| Compound | Case | Functional | Remark | Reacting C···H separation at the transition state [Å] | Reacting H···W separation at the transition state [Å] | Reacting C···W separation at the transition state [Å] |
|---|---|---|---|---|---|---|
| clean W(110) surface | reaction Ta(NtBu)(NMe2)3 → C10H26N4Ta* + H* (by C-H scission; Ta(NtBu)(NMe2)3 = (tert-butylimido)tris(dimethylamido)tantalum) at a full inhibitor layer of (dimethylamino)trimethylsilane (bound by SiMe3(NMe2) → SiC5H14N* + ½ H2; 2.0 per nm²), simulation cell cross-section 1.48 nm² | r²SCAN+rVV10 | the inhibitors move aside, over an unknown barrier | 1.40 | 1.81 | 2.57 |